Relaxed structures from a DFT study of Ar on Rh's site at the 1/2⟨110⟩ edge dislocation in Rh (Fm-3m)

They can include metastable forms and reference structures, such as a clean host or a free molecule. Learned potentials proposed many of the starting structures, and made any amorphous part.

The defect in the dipole's cell (ArRh743), relaxed in PBEsol with the first 502 atoms held:
744
Lattice="41.6992 0 0 0.0692 26.1953 2.3156 0 0 9.2623" pbc="T T T"
Rh 16.78 1.034 0.742
Rh 36.153 1.019 0.745
Rh 14 1.176 0.719
Rh 11.214 1.309 0.691
Rh 22.491 7.32 0.716
Rh 25.157 7.276 0.715
Rh 27.825 7.275 0.715
Rh 30.493 7.317 0.715
Rh 19.832 7.403 0.717
Rh 33.156 7.396 0.716
Rh 17.188 7.516 0.725
Rh 35.806 7.503 0.72
Rh 38.43 7.634 0.739
Rh 25.084 0.738 0.801
Rh 27.861 0.737 0.801
Rh 22.314 0.795 0.788
Rh 30.628 0.792 0.788
Rh 19.55 0.901 0.766
Rh 33.389 0.894 0.767
Rh 14.578 7.658 0.751
Rh 12.017 7.824 0.811
Rh 41.007 7.792 0.788
Rh 1.848 7.905 0.868
Rh 4.384 7.889 0.949
Rh 9.481 7.899 0.9
Rh 6.939 7.875 0.963
Rh 7.033 3.547 1.344
Rh 12.718 3.399 1.441
Rh 1.308 3.503 1.411
Rh 9.903 3.521 1.391
Rh 4.162 3.551 1.354
Rh 23.942 16.073 1.432
Rh 26.51 16.068 1.42
Rh 29.078 16.066 1.433
Rh 23.738 2.932 1.529
Rh 26.478 2.904 1.532
Rh 29.216 2.93 1.529
Rh 20.998 3.008 1.517
Rh 31.953 3.004 1.519
Rh 18.252 3.119 1.499
Rh 34.696 3.109 1.502
Rh 37.447 3.234 1.481
Rh 15.493 3.253 1.474
Rh 40.213 3.371 1.452
Rh 21.224 9.548 1.485
Rh 23.859 9.484 1.477
Rh 26.498 9.463 1.474
Rh 29.138 9.481 1.477
Rh 31.776 9.541 1.483
Rh 18.597 9.649 1.496
Rh 34.407 9.638 1.492
Rh 15.987 9.783 1.515
Rh 37.022 9.764 1.509
Rh 13.395 9.936 1.548
Rh 21.361 16.123 1.467
Rh 31.661 16.115 1.47
Rh 34.248 16.243 1.51
Rh 18.775 16.253 1.508
Rh 16.181 16.405 1.539
Rh 10.809 10.058 1.59
Rh 13.569 16.535 1.557
Rh 5.607 5.671 1.94
Rh 2.731 5.662 2.002
Rh 8.459 5.662 1.965
Rh 11.401 5.601 2.108
Rh 25.235 18.293 2.093
Rh 27.79 18.286 2.097
Rh 16.992 5.339 2.244
Rh 35.967 5.327 2.25
Rh 14.24 5.472 2.208
Rh 38.702 5.452 2.223
Rh 41.498 5.583 2.156
Rh 22.575 11.704 2.241
Rh 25.194 11.664 2.229
Rh 27.812 11.662 2.229
Rh 30.432 11.698 2.241
Rh 22.695 18.273 2.163
Rh 30.329 18.262 2.172
Rh 20.159 18.365 2.249
Rh 22.426 5.138 2.272
Rh 25.132 5.09 2.277
Rh 27.836 5.09 2.277
Rh 30.541 5.136 2.273
Rh 19.714 5.225 2.262
Rh 33.25 5.219 2.264
Rh 19.958 11.789 2.258
Rh 33.052 11.78 2.257
Rh 17.351 11.916 2.278
Rh 35.662 11.901 2.276
Rh 14.754 12.065 2.305
Rh 12.157 12.201 2.336
Rh 32.866 18.359 2.256
Rh 17.592 18.531 2.305
Rh 14.976 18.669 2.328
Rh 18.145 25.012 2.33
Rh 34.92 25 2.33
Rh 15.367 25.154 2.306
Rh 12.598 25.284 2.283
Rh 23.721 24.787 2.385
Rh 26.539 24.764 2.396
Rh 29.353 24.784 2.384
Rh 20.931 24.876 2.357
Rh 32.139 24.871 2.355
Rh 15.391 1.105 3.046
Rh 37.538 1.086 3.05
Rh 12.607 1.247 3.021
Rh 9.82 1.358 2.991
Rh 23.824 7.293 3.031
Rh 26.491 7.27 3.03
Rh 29.16 7.291 3.031
Rh 21.16 7.357 3.032
Rh 31.826 7.352 3.031
Rh 34.484 7.447 3.033
Rh 18.507 7.456 3.035
Rh 15.878 7.583 3.05
Rh 37.122 7.566 3.042
Rh 21.312 13.932 3.018
Rh 23.912 13.874 2.99
Rh 26.507 13.86 2.98
Rh 29.102 13.869 2.991
Rh 31.704 13.924 3.019
Rh 34.305 14.039 3.05
Rh 26.473 0.73 3.118
Rh 20.932 0.843 3.093
Rh 23.698 0.76 3.112
Rh 29.246 0.758 3.112
Rh 32.009 0.839 3.093
Rh 18.166 0.966 3.069
Rh 34.77 0.955 3.071
Rh 13.291 7.742 3.093
Rh 39.725 7.71 3.074
Rh 0.58 7.864 3.14
Rh 18.713 14.05 3.051
Rh 16.117 14.2 3.079
Rh 13.514 14.338 3.102
Rh 16.527 20.783 3.133
Rh 13.798 20.905 3.111
Rh 3.115 7.908 3.229
Rh 10.748 7.88 3.169
Rh 19.302 20.645 3.183
Rh 33.753 20.635 3.176
Rh 5.66 7.875 3.282
Rh 8.213 7.888 3.255
Rh 22.202 20.537 3.324
Rh 30.872 20.53 3.307
Rh 25.11 20.503 3.421
Rh 27.954 20.499 3.417
Rh 2.727 3.541 3.696
Rh 5.598 3.55 3.658
Rh 8.47 3.543 3.677
Rh 11.318 3.47 3.736
Rh 25.227 16.07 3.738
Rh 27.792 16.065 3.739
Rh 25.108 2.911 3.847
Rh 27.847 2.91 3.847
Rh 22.369 2.965 3.84
Rh 30.584 2.962 3.841
Rh 19.627 3.06 3.824
Rh 33.324 3.054 3.827
Rh 16.875 3.184 3.803
Rh 36.07 3.17 3.808
Rh 14.108 3.325 3.774
Rh 38.828 3.302 3.783
Rh 41.604 3.441 3.75
Rh 22.541 9.511 3.796
Rh 25.179 9.468 3.791
Rh 27.818 9.467 3.79
Rh 30.457 9.506 3.795
Rh 19.909 9.594 3.805
Rh 33.093 9.586 3.803
Rh 17.29 9.713 3.82
Rh 35.717 9.698 3.815
Rh 38.323 9.835 3.837
Rh 14.689 9.859 3.846
Rh 22.653 16.088 3.763
Rh 30.368 16.08 3.765
Rh 20.069 16.18 3.804
Rh 32.954 16.171 3.806
Rh 17.48 16.331 3.841
Rh 12.102 10.006 3.884
Rh 9.517 10.087 3.924
Rh 14.877 16.474 3.865
Rh 20.824 22.717 3.941
Rh 32.239 22.713 3.938
Rh 18.038 22.864 3.904
Rh 15.274 23.003 3.876
Rh 23.664 22.631 3.999
Rh 26.537 22.621 4.026
Rh 29.408 22.625 3.994
Rh 9.921 5.642 4.338
Rh 4.181 5.672 4.271
Rh 7.027 5.668 4.258
Rh 1.252 5.631 4.398
Rh 23.962 18.278 4.437
Rh 26.513 18.297 4.4
Rh 29.061 18.266 4.444
Rh 15.623 5.404 4.545
Rh 12.839 5.542 4.488
Rh 40.089 5.519 4.515
Rh 26.503 11.659 4.543
Rh 21.428 18.301 4.524
Rh 31.596 18.293 4.532
Rh 23.779 5.109 4.591
Rh 26.484 5.084 4.593
Rh 29.188 5.107 4.591
Rh 21.071 5.178 4.583
Rh 31.895 5.173 4.585
Rh 18.355 5.279 4.57
Rh 34.607 5.27 4.573
Rh 37.33 5.388 4.554
Rh 21.266 11.741 4.565
Rh 23.885 11.679 4.55
Rh 29.122 11.675 4.55
Rh 31.743 11.733 4.564
Rh 18.653 11.848 4.583
Rh 34.359 11.836 4.581
Rh 16.052 11.989 4.606
Rh 13.456 12.138 4.636
Rh 18.882 18.449 4.597
Rh 16.289 18.604 4.635
Rh 16.755 25.083 4.633
Rh 13.981 25.221 4.61
Rh 22.324 24.823 4.688
Rh 25.126 24.769 4.709
Rh 27.951 24.767 4.708
Rh 30.748 24.82 4.686
Rh 19.538 24.941 4.658
Rh 33.53 24.933 4.658
Rh 11.214 1.309 5.322
Rh 22.491 7.32 5.347
Rh 25.157 7.276 5.346
Rh 27.825 7.275 5.346
Rh 30.493 7.317 5.347
Rh 19.832 7.403 5.348
Rh 33.156 7.396 5.347
Rh 22.613 13.896 5.318
Rh 25.21 13.864 5.298
Rh 27.803 13.86 5.298
Rh 30.403 13.889 5.319
Rh 20.012 13.984 5.35
Rh 25.084 0.738 5.432
Rh 27.861 0.737 5.432
Rh 22.314 0.795 5.419
Rh 30.628 0.792 5.419
Rh 19.55 0.901 5.397
Rh 33.389 0.894 5.398
Rh 16.78 1.034 5.373
Rh 36.153 1.019 5.376
Rh 14 1.176 5.35
Rh 17.188 7.516 5.356
Rh 35.806 7.503 5.351
Rh 38.43 7.634 5.37
Rh 14.578 7.658 5.382
Rh 12.017 7.824 5.443
Rh 41.007 7.792 5.419
Rh 33.005 13.975 5.351
Rh 17.415 14.124 5.381
Rh 14.817 14.272 5.407
Rh 15.16 20.847 5.436
Rh 1.848 7.905 5.5
Rh 9.481 7.899 5.531
Rh 32.336 20.574 5.542
Rh 17.906 20.715 5.468
Rh 4.384 7.889 5.58
Rh 6.939 7.875 5.594
Rh 20.728 20.582 5.555
Rh 23.672 20.511 5.707
Rh 26.531 20.5 5.743
Rh 29.397 20.505 5.696
Rh 1.308 3.503 6.042
Rh 7.033 3.547 5.975
Rh 9.903 3.521 6.022
Rh 4.162 3.551 5.985
Rh 20.998 3.008 6.148
Rh 18.252 3.119 6.13
Rh 34.696 3.109 6.133
Rh 37.447 3.234 6.112
Rh 15.493 3.252 6.105
Rh 12.718 3.399 6.072
Rh 40.213 3.371 6.083
Rh 21.224 9.548 6.116
Rh 23.859 9.484 6.108
Rh 26.498 9.463 6.105
Rh 29.138 9.481 6.108
Rh 31.776 9.541 6.114
Rh 18.597 9.649 6.127
Rh 34.407 9.638 6.123
Rh 15.987 9.783 6.147
Rh 37.022 9.764 6.14
Rh 21.361 16.123 6.098
Rh 23.942 16.073 6.063
Rh 26.51 16.068 6.051
Rh 29.078 16.066 6.064
Rh 31.661 16.115 6.101
Rh 34.248 16.243 6.141
Rh 18.775 16.253 6.139
Rh 23.738 2.932 6.16
Rh 26.478 2.904 6.163
Rh 29.216 2.93 6.161
Rh 31.953 3.004 6.15
Rh 13.395 9.936 6.179
Rh 10.809 10.058 6.221
Rh 16.181 16.405 6.17
Rh 13.569 16.535 6.188
Rh 19.427 22.79 6.237
Rh 33.633 22.782 6.235
Rh 16.654 22.935 6.205
Rh 13.897 23.066 6.181
Rh 25.101 22.624 6.336
Rh 27.972 22.62 6.333
Rh 22.235 22.659 6.284
Rh 30.832 22.655 6.279
Rh 2.731 5.662 6.633
Rh 5.607 5.671 6.571
Rh 8.459 5.662 6.597
Rh 11.401 5.601 6.739
Rh 25.235 18.293 6.724
Rh 27.79 18.286 6.728
Rh 14.24 5.472 6.839
Rh 41.498 5.583 6.787
Rh 22.695 18.273 6.794
Rh 30.329 18.262 6.803
Rh 22.426 5.138 6.903
Rh 25.132 5.09 6.908
Rh 27.836 5.09 6.908
Rh 30.541 5.136 6.904
Rh 19.714 5.225 6.893
Rh 33.25 5.219 6.895
Rh 16.992 5.339 6.875
Rh 35.967 5.327 6.881
Rh 38.702 5.452 6.854
Rh 22.575 11.704 6.872
Rh 25.194 11.664 6.86
Rh 27.812 11.662 6.861
Rh 30.432 11.698 6.872
Rh 19.958 11.789 6.889
Rh 33.052 11.78 6.888
Rh 17.351 11.916 6.909
Rh 35.662 11.901 6.907
Rh 14.754 12.065 6.936
Rh 20.159 18.365 6.88
Rh 32.866 18.359 6.887
Rh 17.592 18.531 6.936
Rh 15.367 25.154 6.937
Rh 12.598 25.284 6.914
Rh 12.157 12.201 6.967
Rh 14.976 18.669 6.959
Rh 23.721 24.787 7.016
Rh 26.539 24.764 7.027
Rh 29.353 24.784 7.015
Rh 20.931 24.876 6.988
Rh 32.139 24.871 6.986
Rh 18.145 25.012 6.961
Rh 34.92 25 6.961
Rh 9.82 1.358 7.622
Rh 21.312 13.932 7.649
Rh 23.912 13.874 7.621
Rh 26.507 13.86 7.611
Rh 29.102 13.869 7.622
Rh 31.704 13.924 7.65
Rh 26.473 0.73 7.749
Rh 20.932 0.843 7.724
Rh 23.698 0.76 7.743
Rh 29.246 0.758 7.742
Rh 32.009 0.839 7.724
Rh 18.166 0.966 7.7
Rh 34.77 0.955 7.702
Rh 15.391 1.105 7.677
Rh 37.538 1.086 7.681
Rh 12.607 1.247 7.652
Rh 23.824 7.293 7.662
Rh 26.491 7.27 7.661
Rh 29.16 7.291 7.662
Rh 21.16 7.357 7.663
Rh 31.826 7.352 7.662
Rh 34.484 7.447 7.663
Rh 18.507 7.456 7.666
Rh 15.878 7.583 7.681
Rh 37.122 7.566 7.673
Rh 13.291 7.742 7.723
Rh 39.725 7.71 7.705
Rh 34.305 14.039 7.682
Rh 18.713 14.05 7.682
Rh 16.117 14.2 7.711
Rh 13.514 14.338 7.733
Rh 13.798 20.905 7.742
Rh 0.58 7.864 7.771
Rh 10.748 7.88 7.8
Rh 19.302 20.645 7.814
Rh 33.753 20.635 7.808
Rh 16.527 20.783 7.764
Rh 3.115 7.909 7.86
Rh 5.66 7.875 7.913
Rh 8.213 7.888 7.885
Rh 30.872 20.53 7.938
Rh 22.202 20.537 7.955
Rh 27.955 20.499 8.048
Rh 25.11 20.503 8.052
Rh 2.727 3.541 8.327
Rh 5.598 3.55 8.288
Rh 8.47 3.543 8.308
Rh 16.874 3.183 8.434
Rh 36.07 3.17 8.439
Rh 14.108 3.325 8.405
Rh 38.828 3.302 8.414
Rh 41.604 3.441 8.381
Rh 11.318 3.469 8.366
Rh 22.541 9.511 8.427
Rh 25.179 9.468 8.421
Rh 27.818 9.467 8.421
Rh 30.457 9.506 8.426
Rh 19.909 9.594 8.436
Rh 33.093 9.586 8.434
Rh 35.717 9.698 8.446
Rh 22.653 16.088 8.394
Rh 25.227 16.07 8.369
Rh 27.792 16.065 8.37
Rh 30.368 16.08 8.396
Rh 20.069 16.18 8.434
Rh 32.954 16.171 8.437
Rh 25.108 2.911 8.478
Rh 27.847 2.91 8.478
Rh 22.369 2.965 8.471
Rh 30.584 2.962 8.472
Rh 19.627 3.06 8.455
Rh 33.324 3.054 8.457
Rh 17.29 9.713 8.451
Rh 38.323 9.835 8.468
Rh 14.689 9.859 8.477
Rh 12.102 10.006 8.515
Rh 17.48 16.331 8.471
Rh 14.877 16.474 8.496
Rh 18.038 22.864 8.535
Rh 15.274 23.003 8.507
Rh 9.517 10.087 8.555
Rh 23.664 22.631 8.631
Rh 29.408 22.625 8.625
Rh 20.824 22.717 8.572
Rh 32.239 22.713 8.569
Rh 26.537 22.621 8.657
Rh 4.181 5.672 8.902
Rh 7.027 5.668 8.889
Rh 1.251 5.631 9.029
Rh 9.921 5.642 8.969
Rh 26.513 18.297 9.031
Rh 12.839 5.542 9.119
Rh 40.089 5.519 9.145
Rh 23.962 18.278 9.068
Rh 29.061 18.266 9.075
Rh 23.779 5.109 9.221
Rh 26.484 5.084 9.224
Rh 29.188 5.107 9.222
Rh 21.071 5.178 9.214
Rh 31.895 5.173 9.216
Rh 18.355 5.279 9.201
Rh 34.607 5.27 9.204
Rh 15.623 5.404 9.176
Rh 37.33 5.388 9.185
Rh 21.266 11.741 9.196
Rh 23.885 11.679 9.181
Rh 26.503 11.659 9.174
Rh 29.122 11.675 9.181
Rh 31.743 11.733 9.195
Rh 18.653 11.848 9.214
Rh 34.359 11.836 9.212
Rh 16.052 11.989 9.237
Rh 21.428 18.301 9.155
Rh 31.596 18.293 9.163
Rh 18.882 18.449 9.228
Rh 13.981 25.221 9.241
Rh 13.456 12.138 9.266
Rh 16.289 18.604 9.266
Rh 22.324 24.823 9.319
Rh 25.126 24.769 9.34
Rh 27.95 24.767 9.339
Rh 30.748 24.82 9.317
Rh 19.538 24.941 9.289
Rh 33.53 24.933 9.288
Rh 16.755 25.083 9.264
Rh 22.613 13.896 9.949
Rh 25.21 13.864 9.928
Rh 27.803 13.861 9.929
Rh 30.403 13.889 9.95
Rh 20.012 13.984 9.981
Rh 33.005 13.975 9.982
Rh 17.415 14.124 10.012
Rh 14.817 14.272 10.038
Rh 17.906 20.715 10.099
Rh 15.16 20.847 10.066
Rh 20.728 20.582 10.186
Rh 32.336 20.574 10.173
Rh 23.673 20.511 10.338
Rh 29.397 20.505 10.327
Rh 26.531 20.5 10.374
Rh 16.654 22.935 10.836
Rh 13.897 23.066 10.812
Rh 22.235 22.659 10.915
Rh 30.833 22.655 10.91
Rh 19.427 22.79 10.867
Rh 33.633 22.782 10.866
Rh 25.101 22.624 10.966
Rh 27.972 22.619 10.964
Rh 38.924 1.154 0.723
Rh 0.004 1.287 0.699
Rh 2.791 1.384 0.669
Rh 5.602 1.409 0.654
Rh 8.423 1.391 0.663
Rh 39.619 9.908 1.538
Rh 36.84 16.388 1.538
Rh 0.507 10.042 1.578
Rh 3.093 10.1 1.615
Rh 5.664 10.101 1.633
Rh 8.23 10.097 1.623
Rh 39.45 16.514 1.556
Rh 0.378 16.61 1.568
Rh 10.945 16.631 1.566
Rh 3.026 16.693 1.597
Rh 5.675 16.701 1.579
Rh 8.311 16.688 1.573
Rh 4.288 25.439 2.248
Rh 7.065 25.438 2.248
Rh 38.262 12.04 2.299
Rh 40.862 12.183 2.331
Rh 35.434 18.519 2.309
Rh 38.048 18.651 2.326
Rh 1.63 18.843 2.279
Rh 12.333 18.779 2.335
Rh 40.693 18.76 2.326
Rh 4.371 18.896 2.277
Rh 7.014 18.896 2.326
Rh 9.679 18.857 2.332
Rh 37.692 25.136 2.308
Rh 40.456 25.264 2.286
Rh 1.517 25.377 2.263
Rh 9.835 25.387 2.26
Rh 1.765 12.264 2.361
Rh 4.365 12.298 2.384
Rh 6.959 12.311 2.389
Rh 9.556 12.278 2.369
Rh 40.312 1.223 3.029
Rh 1.396 1.343 2.999
Rh 4.192 1.405 2.975
Rh 7.017 1.406 2.973
Rh 2.968 21.129 3.038
Rh 36.901 14.181 3.077
Rh 39.501 14.315 3.098
Rh 0.414 14.409 3.113
Rh 10.902 14.439 3.119
Rh 3.044 14.474 3.134
Rh 5.67 14.496 3.138
Rh 8.286 14.493 3.134
Rh 36.517 20.768 3.131
Rh 39.239 20.887 3.111
Rh 0.272 20.979 3.105
Rh 11.088 21.005 3.098
Rh 5.662 21.08 3.095
Rh 8.383 21.069 3.091
Rh 35.542 16.318 3.842
Rh 1.563 23.216 3.839
Rh 9.785 23.217 3.84
Rh 4.309 23.275 3.831
Rh 7.048 23.266 3.832
Rh 40.913 9.98 3.872
Rh 1.801 10.08 3.914
Rh 4.38 10.101 3.944
Rh 6.946 10.099 3.946
Rh 38.142 16.453 3.864
Rh 1.676 16.593 3.875
Rh 4.371 16.642 3.882
Rh 12.259 16.589 3.879
Rh 40.759 16.567 3.877
Rh 6.995 16.7 3.891
Rh 9.629 16.664 3.885
Rh 35.017 22.853 3.903
Rh 37.776 22.986 3.877
Rh 12.526 23.125 3.856
Rh 40.522 23.106 3.855
Rh 36.963 11.97 4.603
Rh 39.56 12.113 4.63
Rh 34.142 18.441 4.602
Rh 36.743 18.588 4.638
Rh 13.659 18.728 4.648
Rh 39.358 18.71 4.649
Rh 36.306 25.069 4.634
Rh 39.074 25.202 4.612
Rh 0.136 25.327 4.59
Rh 11.218 25.341 4.586
Rh 2.901 25.415 4.57
Rh 5.677 25.449 4.562
Rh 8.453 25.42 4.567
Rh 0.462 12.227 4.662
Rh 10.857 12.248 4.668
Rh 3.066 12.289 4.691
Rh 5.664 12.303 4.706
Rh 8.258 12.298 4.697
Rh 0.262 18.803 4.65
Rh 11 18.823 4.65
Ar 3.006 18.922 4.653
Rh 5.746 18.903 4.652
Rh 8.357 18.883 4.651
Rh 0.003 1.287 5.331
Rh 2.791 1.383 5.299
Rh 5.604 1.409 5.287
Rh 8.425 1.392 5.296
Rh 38.922 1.155 5.356
Rh 35.603 14.109 5.38
Rh 38.203 14.252 5.405
Rh 1.73 14.45 5.444
Rh 12.209 14.394 5.426
Rh 40.811 14.375 5.425
Rh 9.592 14.473 5.444
Rh 37.877 20.831 5.437
Rh 40.587 20.944 5.421
Rh 9.738 21.044 5.411
Rh 12.444 20.957 5.418
Rh 1.565 21.092 5.429
Rh 7.041 21.091 5.407
Rh 4.372 21.152 5.424
Rh 4.356 14.491 5.457
Rh 6.974 14.507 5.456
Rh 35.142 20.702 5.464
Rh 2.935 23.25 6.149
Rh 39.619 9.909 6.169
Rh 0.508 10.042 6.21
Rh 3.093 10.099 6.248
Rh 36.842 16.388 6.171
Rh 39.454 16.517 6.189
Rh 0.397 16.629 6.192
Rh 3.024 16.622 6.247
Rh 10.943 16.632 6.199
Rh 5.654 16.718 6.2
Rh 8.307 16.69 6.206
Rh 36.398 22.921 6.205
Rh 39.144 23.051 6.183
Rh 0.182 23.17 6.169
Rh 11.155 23.175 6.163
Rh 5.69 23.285 6.153
Rh 8.423 23.251 6.153
Rh 5.664 10.1 6.264
Rh 8.23 10.098 6.255
Rh 38.262 12.042 6.931
Rh 35.434 18.519 6.939
Rh 37.691 25.138 6.94
Rh 40.46 25.262 6.916
Rh 1.519 25.377 6.896
Rh 4.286 25.439 6.881
Rh 7.061 25.436 6.878
Rh 9.836 25.388 6.892
Rh 40.86 12.18 6.961
Rh 1.764 12.266 6.993
Rh 4.367 12.301 7.017
Rh 6.96 12.307 7.019
Rh 9.556 12.28 7
Rh 38.048 18.652 6.964
Rh 1.631 18.841 7.024
Rh 12.334 18.779 6.965
Rh 40.693 18.765 6.976
Rh 4.372 18.892 7.027
Rh 7.015 18.9 6.978
Rh 9.679 18.858 6.97
Rh 1.398 1.342 7.629
Rh 4.191 1.404 7.604
Rh 7.016 1.405 7.603
Rh 40.313 1.222 7.658
Rh 36.902 14.181 7.708
Rh 39.505 14.317 7.73
Rh 0.421 14.424 7.749
Rh 39.236 20.889 7.743
Rh 0.246 20.995 7.731
Rh 2.968 21.05 7.699
Rh 11.09 21.005 7.73
Rh 5.687 21.096 7.722
Rh 8.387 21.071 7.724
Rh 10.901 14.439 7.75
Rh 3.044 14.474 7.775
Rh 5.665 14.51 7.773
Rh 8.283 14.494 7.766
Rh 36.514 20.768 7.764
Rh 40.914 9.982 8.504
Rh 1.802 10.082 8.546
Rh 35.542 16.317 8.473
Rh 38.144 16.454 8.495
Rh 1.704 16.649 8.53
Rh 12.259 16.588 8.509
Rh 40.764 16.568 8.508
Rh 4.347 16.694 8.535
Rh 6.991 16.7 8.522
Rh 9.627 16.665 8.517
Rh 35.016 22.853 8.535
Rh 37.773 22.988 8.51
Rh 12.526 23.125 8.487
Rh 40.517 23.108 8.493
Rh 1.565 23.204 8.467
Rh 9.788 23.218 8.474
Rh 4.307 23.263 8.459
Rh 7.052 23.268 8.47
Rh 4.38 10.103 8.576
Rh 6.946 10.1 8.578
Rh 36.963 11.97 9.233
Rh 34.143 18.441 9.233
Rh 39.074 25.203 9.244
Rh 0.137 25.322 9.222
Rh 11.218 25.341 9.218
Rh 2.901 25.404 9.205
Rh 5.676 25.444 9.195
Rh 8.453 25.421 9.199
Rh 39.561 12.112 9.261
Rh 0.462 12.232 9.292
Rh 10.857 12.247 9.299
Rh 3.066 12.299 9.319
Rh 5.664 12.308 9.335
Rh 8.257 12.297 9.328
Rh 36.738 18.588 9.269
Rh 13.658 18.728 9.279
Rh 39.364 18.71 9.281
Rh 0.314 18.808 9.283
Rh 11.005 18.823 9.282
Rh 3 18.875 9.282
Rh 5.69 18.902 9.283
Rh 8.351 18.883 9.282
Rh 36.306 25.07 9.266
Rh 35.603 14.109 10.011
Rh 38.201 14.25 10.035
Rh 1.611 21.034 10.028
Rh 9.736 21.043 10.042
Rh 4.324 21.087 10.023
Rh 7.033 21.089 10.039
Rh 12.21 14.394 10.057
Rh 40.808 14.375 10.052
Rh 1.731 14.46 10.077
Rh 4.355 14.502 10.089
Rh 6.976 14.506 10.083
Rh 9.594 14.471 10.074
Rh 35.142 20.702 10.096
Rh 37.879 20.831 10.067
Rh 40.594 20.945 10.054
Rh 12.443 20.958 10.05
Rh 36.398 22.921 10.836
Rh 39.15 23.049 10.813
Rh 0.194 23.159 10.793
Rh 8.417 23.248 10.783
Rh 11.155 23.175 10.795
Rh 2.936 23.251 10.771
Rh 5.678 23.271 10.778
